TPSSh predicts that Zn$_3$MgSe$_3$Te [Pmm2, #25] has a calculated smallest direct gap of 2.079 eV.
hybrid DFT (HSE06) gives ordered In$_{0.5}$Al$_{0.5}$Te [R$\bar{3}$m, #166] a density of states within about 0.2 eV of the Fermi level of 0.198 states/eV per atom and a mean Fermi velocity of 7.848 10⁵ m/s.
r2SCAN+rVV10 predicts that trigonal Zr₂SSeTe₂ [P3m1] has an elastic constant C33 of 33.70 GPa, an elastic constant C44 of 10.73 GPa and a Poisson's ratio (Hill average) of 0.228.
mBJ gives Zn$_3$CaTe$_4$ [P$\bar{4}$m2, #115] a mean electron effective mass of 0.23 m_e.
hybrid DFT (HSE06) predicts that K2Mg2AsP [P4mm] (1 + 1 superlattice) has a calculated band gap of 2.22 eV.
hybrid DFT (HSE06) gives MgCd2ZnO4 [Amm2] a calculated smallest direct gap of 1.908 eV.
LDA (VWN) gives TiNb2Al9 [Fmmm] (at 2.5 GPa) a density of states within about 0.4 eV of the Fermi level of 0.284 states/eV per atom.
DFT (LDA) gives SiP (silicon phosphide) [R3m, #160] (remark: doubtful: it includes the strain energy of another functional's geometry) a formation energy of -0.13 eV/atom. When SiP (Cmc21) is measured, the formation enthalpy is -62 kJ/mol (298 K, relative to white phosphorus).
DFT (LDA) predicts that lithium niobate-type magnesium titanate ((10$\bar{1}$0) in-plane biaxial strain of +2%) has an energy relative to the unstrained cell of 7.824 meV/atom and a mean in-plane stress, positive in tension of 6.129 GPa.
PBEsol+D3(BJ) predicts that Zn$_7$Se$_2$S$_4$Te [Cm, #8] (remark: doubtful: it includes the strain energy of another functional's geometry) has an energy of mixing from Zn7Se6Te and Zn7S6Te in the Imm2 structure of 4.050 meV/atom.
DFT (r2SCAN) gives ordered BeS$_{0.5}$Te$_{0.5}$ [I$\bar{4}$2d, #122] (+3.6% biaxial (001) strain at constant perpendicular cell length) a lowest optical phonon at the zone centre (negative if imaginary) of 124.5 cm⁻¹, a mean electronic relative permittivity of 6.035, a long-wavelength refractive index (mean over directions) of 2.457 and a birefringence (extraordinary less ordinary index) of -0.021.
DSH predicts that delafossite AgInO2 [R-3m] (-3% uniaxial strain along [11-20], other dimensions held) has a calculated band gap of 2.34 eV. Experiment gives unstrained AgInO2 (α, delafossite, R-3m) a band gap of 1.92 eV.
DFT (LDA) predicts that ordered Sn$_{0.25}$Si$_{0.75}$ [Imm2, #44] (ε_[001] = -1.6%, uniaxial) (remark: doubtful: the gap is so narrow that the bands may be crossed or inverted) has a calculated smallest direct gap of 0.254 eV.
DFT (r2SCAN) predicts that CaMgO$_2$ (calcium magnesium oxide) [Pmmn, #59] ((001) in-plane biaxial strain of +1.6%) has a lattice constant a of 3.198 Å, a lattice constant b of 4.672 Å, a lattice constant c of 6.350 Å, a density of 3.373 g/cm³, a mean distance to the nearest neighbour of 2.188 Å and a shortest distance from Ca to its first shell of neighbours of 2.313 Å.
DFT (PBEsol) gives Cu$_2$Pt$_3$W [P4/mmm, #123] a phonon-limited resistivity at 300 K of 11.6 μΩ cm.
DFT (r2SCAN) gives Ba3Bi4O9 [R32] a transverse speed of sound in a polycrystal of 1.689 km/s and an elastic Debye temperature of 206.1 K.